First-principles data

dissociative ionization of gaseous SiHClI into SiHCl + I⁺ + 2 e⁻ by electron impact by PBE0-D3(BJ)//ωB97X-D3(BJ) (remark: not checked against measurements) → thermodynamic threshold (T = 0 K) 12.51 eV
4H-carborundum, F substituting for C, hexagonal C site, spin moment 1 μB in charge state 0 and 0 μB in charge state -1, metastable in charge state 0 by r2SCAN (remark: such energies were too low in their lab check) → vertical photoionization energy for electron emission from charge state -1 0.58 eV, vertical luminescence energy for valence-band hole capture, initial defect charge -1 2.03 eV